gaseous PbI2 (name: lead diiodide) was studied in CCSD(T)//ωB97X-D3(BJ) (remark: not checked against measurements; probably a little low, as the bonds to iodine come out too short), where its vertical electron affinity EA_v equals 1.68 eV and its anion vertical detachment energy equals 1.97 eV.